* alpha-Cu$_2$As$_2$O$_7$, (021) surface: r²SCAN+U surface energy per unit area 0.63 J/m2
* SnAlTaTi$_5$O (Pmn2$_1$), (011) surface: DFT (PBEsol) surface energy per unit area 2.02 J/m2
* Pt$_7$OsRu$_8$VSc$_{15}$ (Cm), (201) surface: r2SCAN meta-GGA surface energy per unit area 2.02 J/m2
* In$_4$Mg$_3$ (R$\bar{3}$), (11$\bar{2}$0) surface: r²SCAN+rVV10 surface energy per unit area 0.61 J/m2